r2SCAN+rVV10 gives a Pca2_1 HfO<sub>2</sub> (010) slab in vacuum (6 cation layers) (bare 2×1 slab, polar axis along c) (remark: not checked against measurements) a surface stress f<sub>xx</sub> (x along the 10.08 Å cell edge, tensile > 0) of -1.53 N/m, a surface stress τ transverse to the 10.08 Å unit-cell edge (τ > 0 tensile) of 0.17 N/m and an absolute shear surface stress along the 10.08 Å lattice vector of 0.07 N/m.